Computed values

ordered Ti0.5Zr0.5BiBr, sheet
functional: LDA (VWN)
degree of spin polarisation around E_F: 4.91 %
largest on-site spin moment: 0.230 μB

monoclinic ZrSi5C3Ge3 (Pm), P = 8 GPa
functional: SCAN
near-Fermi-level density of states (DOS, window half-width ≈ 0.4 eV): 0.258 states/eV per atom

rhombohedral Ga3Al2N2As3 (R3m), under uniaxial strain of -2.25% in the [0001] direction
functional: MACE-MPA-0 (machine-learned potential)
elastic strain energy: 4.184 meV per atom
longitudinal stress in uniaxial tension (+) or compression (−): -3.240 GPa

trigonal TiSnS4 (P-3m1), +2.4% equibiaxial strain in (0001)
functional: optB86b-vdW
mean atomic volume: 22 A^3/atom

cubic KRbVF6 (F-43m)
functional: PET-OMat-S (machine-learned potential)
softest optical mode frequency at q = 0 (negative if unstable): -69.10 cm-1

orthorhombic Co4HfNbSi4 (Cmmm)
functional: GGA-PBE
mean atomic volume: 13 A^3/atom

orthorhombic lithium tetrabromogallate (LiGaBr4) (Cmmm), using the LiAlBr4 cell parameters
functional: r²SCAN
hole conductivity effective mass (directional harmonic mean): 1.072 m₀

Nb2CN (R-3m), +1% biaxial strain in the (10-10) plane, other dimensions held
functional: SevenNet-0 (machine-learned potential)
elastic strain energy: 4.239 meV per atom
average in-plane normal stress (+ tensile, − compressive): 5.875 GPa